formula	space group	functional	result
Mg4IrNiIn2	P-6m2, No. 187	optB88-vdW	density of electronic states g(E) within roughly 0.2 eV on either side of the Fermi level 0.549 states/eV per atom
Ti3MoCo4	R-3m, No. 166	DFT-r2SCAN	formation enthalpy -0.30 eV per atom